First-principles data

r²SCAN+rVV10 with HSE06 band edges gives P42/mnm MnF2(110) on Pmn21 AgCd2GaS4(100) a band offset VBM(MnF2) − VBM(AgCd2GaS4) of -0.646 eV and a band offset CBM(MnF2) − CBM(AgCd2GaS4) of 1.95 eV.
r²SCAN+rVV10 with HSE06 band edges gives rhombohedral CaPtF6(10-11) on top of orthorhombic GeAsSe(001) a band offset VBM(CaPtF6) − VBM(GeAsSe) of -2.04 eV and a band offset CBM(CaPtF6) − CBM(GeAsSe) of 0.330 eV.
r²SCAN+rVV10 with HSE06 band edges predicts that cubic Ag2MoO4(110) on top of cubic OsSi(110) has a band offset VBM(Ag2MoO4) − VBM(OsSi) of -2.09 eV and a band offset CBM(Ag2MoO4) − CBM(OsSi) of 0.610 eV.
r²SCAN+rVV10 with HSE06 band edges gives cubic NaCl(100) on top of tetragonal CdSnAs2(100) a band offset VBM(NaCl) − VBM(CdSnAs2) of -2.58 eV and a band offset CBM(NaCl) − CBM(CdSnAs2) of 3.92 eV.
r²SCAN+rVV10 with HSE06 band edges predicts that cubic SnTe(100) on top of tetragonal Rb2CaH4(001) has a band offset VBM(SnTe) − VBM(Rb2CaH4) of 2.42 eV and a band offset CBM(SnTe) − CBM(Rb2CaH4) of -1.76 eV.
r²SCAN+rVV10 with HSE06 band edges predicts that tetragonal Nd2O2Te(103) on top of cubic PbS(100) (remark: 4f levels left out) has a band offset VBM(Nd2O2Te) − VBM(PbS) of -0.324 eV and a band offset CBM(Nd2O2Te) − CBM(PbS) of 1.41 eV.
r²SCAN+rVV10 with HSE06 band edges predicts that monoclinic ScAl3N4(010) [wurtzite (11-20)] on top of monoclinic NiPS3(001) has a band offset VBM(ScAl3N4) − VBM(NiPS3) of 0.611 eV and a band offset CBM(ScAl3N4) − CBM(NiPS3) of 2.66 eV.